Calculated properties

ErPbCsCl₆ (#149) by r2SCAN+rVV10 (remark: 4f levels left out) → calculated Eg^SOC 4.03 eV, calculated direct band gap with SOC 4.03 eV
TmPb₂SbO₆ (#148) by HSE06 (remark: 4f levels left out) → calculated Eg^SOC 3.68 eV, calculated direct band gap with SOC 3.68 eV